Computed values

1. CoO₁₀P₂V₂ in P2₁/c: r²SCAN+U rms vibrational amplitude of Co in the a direction at 298 K 0.073 Å, Co rms displacement from equilibrium along b, ⟨u_b²⟩^(1/2), at 298 K 0.069 Å, rms displacement of Co along c at 298 K 0.082 Å, rms vibrational amplitude of V in the a direction at 298 K 0.062 Å, V rms displacement from equilibrium along b, ⟨u_b²⟩^(1/2), at 298 K 0.063 Å, rms displacement of V along c at 298 K 0.067 Å
2. LaMnN2 in Pmmn: r²SCAN rms vibrational amplitude of La in the a direction at 298 K 0.064 Å, La rms displacement from equilibrium along b, ⟨u_b²⟩^(1/2), at 298 K 0.067 Å, rms displacement of La along c at 298 K 0.063 Å, rms vibrational amplitude of Mn in the a direction at 298 K 0.076 Å, Mn rms displacement from equilibrium along b, ⟨u_b²⟩^(1/2), at 298 K 0.053 Å, rms displacement of Mn along c at 298 K 0.063 Å
3. β-ErLiO₂: r²SCAN rms vibrational amplitude of Li in the a direction at 298 K 0.154 Å, Li rms displacement from equilibrium along b, ⟨u_b²⟩^(1/2), at 298 K 0.104 Å, rms displacement of Li along c at 298 K 0.178 Å, rms vibrational amplitude of Er in the a direction at 298 K 0.066 Å, Er rms displacement from equilibrium along b, ⟨u_b²⟩^(1/2), at 298 K 0.064 Å, rms displacement of Er along c at 298 K 0.066 Å
4. MnO₄Pd in C2/m: r²SCAN+U+rVV10 rms vibrational amplitude of Mn in the a direction at 298 K 0.089 Å, Mn rms displacement from equilibrium along b, ⟨u_b²⟩^(1/2), at 298 K 0.055 Å, rms displacement of Mn along c at 298 K 0.055 Å, rms vibrational amplitude of Pd in the a direction at 298 K 0.086 Å, Pd rms displacement from equilibrium along b, ⟨u_b²⟩^(1/2), at 298 K 0.051 Å, rms displacement of Pd along c at 298 K 0.051 Å
5. CsHgSe₃Y in Cmcm: r²SCAN+rVV10 rms vibrational amplitude of Hg in the a direction at 298 K 0.140 Å, Hg rms displacement from equilibrium along b, ⟨u_b²⟩^(1/2), at 298 K 0.167 Å, rms displacement of Hg along c at 298 K 0.108 Å, rms vibrational amplitude of Se in the a direction at 298 K 0.110 Å, Se rms displacement from equilibrium along b, ⟨u_b²⟩^(1/2), at 298 K 0.119 Å, rms displacement of Se along c at 298 K 0.107 Å
6. Ba₃InLaS₆ in R3̄c: r²SCAN+rVV10 rms displacement of Ba along c at 298 K 0.098 Å, root-mean-square displacement of barium perpendicular to the c axis at 298 K 0.098 Å, rms displacement of La along c at 298 K 0.077 Å, root-mean-square displacement of lanthanum perpendicular to the c axis at 298 K 0.095 Å, rms displacement of In along c at 298 K 0.079 Å, root-mean-square displacement of indium perpendicular to the c axis at 298 K 0.094 Å
7. Ag₃Cr(NH₃)₆(CN)₆·2H₂O in P1̄: r²SCAN+rVV10 rms vibrational amplitude of Ag in the a direction at 298 K 0.208 Å, Ag rms displacement from equilibrium along b, ⟨u_b²⟩^(1/2), at 298 K 0.225 Å, rms displacement of Ag along c at 298 K 0.191 Å, rms vibrational amplitude of Cr in the a direction at 298 K 0.137 Å, Cr rms displacement from equilibrium along b, ⟨u_b²⟩^(1/2), at 298 K 0.123 Å, rms displacement of Cr along c at 298 K 0.148 Å
8. BCaN₃Sr₂ in P4/mmm: r²SCAN rms displacement of N along c at 298 K 0.137 Å, root-mean-square displacement of nitrogen perpendicular to the c axis at 298 K 0.114 Å
9. AgBiP2Se6 in R-3: r²SCAN+rVV10 rms displacement of Ag along c at 298 K 0.331 Å, root-mean-square displacement of silver perpendicular to the c axis at 298 K 0.225 Å, rms displacement of Bi along c at 298 K 0.203 Å, root-mean-square displacement of bismuth perpendicular to the c axis at 298 K 0.119 Å, rms displacement of P along c at 298 K 0.178 Å, root-mean-square displacement of phosphorus perpendicular to the c axis at 298 K 0.116 Å
10. IrNbS₄ in Pmn2₁: r²SCAN+rVV10 rms vibrational amplitude of Ir in the a direction at 298 K 0.054 Å, Ir rms displacement from equilibrium along b, ⟨u_b²⟩^(1/2), at 298 K 0.066 Å, rms displacement of Ir along c at 298 K 0.079 Å, rms vibrational amplitude of Nb in the a direction at 298 K 0.068 Å, Nb rms displacement from equilibrium along b, ⟨u_b²⟩^(1/2), at 298 K 0.073 Å, rms displacement of Nb along c at 298 K 0.096 Å
11. NdOPZn in R3̄m: r²SCAN rms displacement of Nd along c at 298 K 0.070 Å, root-mean-square displacement of neodymium perpendicular to the c axis at 298 K 0.068 Å, rms displacement of Zn along c at 298 K 0.099 Å, root-mean-square displacement of zinc perpendicular to the c axis at 298 K 0.090 Å, rms displacement of P along c at 298 K 0.077 Å, root-mean-square displacement of phosphorus perpendicular to the c axis at 298 K 0.077 Å
12. Cs₄F₁₀Ni₃ in Cmce: r²SCAN+U rms vibrational amplitude of Cs in the a direction at 298 K 0.121 Å, Cs rms displacement from equilibrium along b, ⟨u_b²⟩^(1/2), at 298 K 0.123 Å, rms displacement of Cs along c at 298 K 0.144 Å, rms vibrational amplitude of Ni in the a direction at 298 K 0.096 Å, Ni rms displacement from equilibrium along b, ⟨u_b²⟩^(1/2), at 298 K 0.101 Å, rms displacement of Ni along c at 298 K 0.093 Å
13. B₂CLaNi₂ in I4/mmm: r²SCAN rms displacement of La along c at 298 K 0.079 Å, root-mean-square displacement of lanthanum perpendicular to the c axis at 298 K 0.063 Å, rms displacement of Ni along c at 298 K 0.069 Å, root-mean-square displacement of nickel perpendicular to the c axis at 298 K 0.075 Å, rms displacement of B along c at 298 K 0.080 Å, root-mean-square displacement of boron perpendicular to the c axis at 298 K 0.079 Å
14. Al₂Ba₃N₄ in C2/c: r²SCAN rms vibrational amplitude of N in the a direction at 298 K 0.094 Å, N rms displacement from equilibrium along b, ⟨u_b²⟩^(1/2), at 298 K 0.086 Å, rms displacement of N along c at 298 K 0.091 Å
15. LiInO2 in I41/amd: r²SCAN rms displacement of Li along c at 298 K 0.248 Å, root-mean-square displacement of lithium perpendicular to the c axis at 298 K 0.119 Å, rms displacement of In along c at 298 K 0.074 Å, root-mean-square displacement of indium perpendicular to the c axis at 298 K 0.065 Å, rms displacement of O along c at 298 K 0.096 Å, root-mean-square displacement of oxygen perpendicular to the c axis at 298 K 0.085 Å
16. AlBaGaSe₄ in P4/nbm: r²SCAN+rVV10 rms displacement of Se along c at 298 K 0.102 Å, root-mean-square displacement of selenium perpendicular to the c axis at 298 K 0.114 Å
17. H₄Rb₂Zn in Pnma: r²SCAN rms vibrational amplitude of H in the a direction at 298 K 0.212 Å, H rms displacement from equilibrium along b, ⟨u_b²⟩^(1/2), at 298 K 0.215 Å, rms displacement of H along c at 298 K 0.218 Å
18. andalusite (Al₂O₅Si): r²SCAN rms vibrational amplitude of O in the a direction at 298 K 0.069 Å, O rms displacement from equilibrium along b, ⟨u_b²⟩^(1/2), at 298 K 0.066 Å, rms displacement of O along c at 298 K 0.074 Å
19. Rb2Cu2TiS4 in P42/mcm: r²SCAN rms displacement of S along c at 298 K 0.113 Å, root-mean-square displacement of sulfur perpendicular to the c axis at 298 K 0.101 Å
20. hexagonal La₂O₃: r²SCAN rms displacement of La along c at 298 K 0.074 Å, root-mean-square displacement of lanthanum perpendicular to the c axis at 298 K 0.077 Å, rms displacement of O along c at 298 K 0.103 Å, root-mean-square displacement of oxygen perpendicular to the c axis at 298 K 0.099 Å
21. ordered Sr₀.₅Ca₀.₅F in R3̄m: r²SCAN rms displacement of Sr along c at 298 K 0.119 Å, root-mean-square displacement of strontium perpendicular to the c axis at 298 K 0.095 Å, rms displacement of Ca along c at 298 K 0.094 Å, root-mean-square displacement of calcium perpendicular to the c axis at 298 K 0.119 Å, rms displacement of F along c at 298 K 0.106 Å, root-mean-square displacement of fluorine perpendicular to the c axis at 298 K 0.118 Å
22. Al₅CuSe₈ in P4̄2m: r²SCAN rms displacement of Cu along c at 298 K 0.133 Å, root-mean-square displacement of copper perpendicular to the c axis at 298 K 0.138 Å, rms displacement of Al along c at 298 K 0.101 Å, root-mean-square displacement of aluminum perpendicular to the c axis at 298 K 0.097 Å, rms displacement of Se along c at 298 K 0.097 Å, root-mean-square displacement of selenium perpendicular to the c axis at 298 K 0.100 Å
23. Co₃O₈Te in R3̄m: r²SCAN+U+rVV10 rms displacement of Co along c at 298 K 0.087 Å, root-mean-square displacement of cobalt perpendicular to the c axis at 298 K 0.058 Å, rms displacement of Te along c at 298 K 0.093 Å, root-mean-square displacement of tellurium perpendicular to the c axis at 298 K 0.056 Å, rms displacement of O along c at 298 K 0.092 Å, root-mean-square displacement of oxygen perpendicular to the c axis at 298 K 0.073 Å
24. F₃OTa in Cmcm: r²SCAN+rVV10 rms vibrational amplitude of F in the a direction at 298 K 0.121 Å, F rms displacement from equilibrium along b, ⟨u_b²⟩^(1/2), at 298 K 0.117 Å, rms displacement of F along c at 298 K 0.124 Å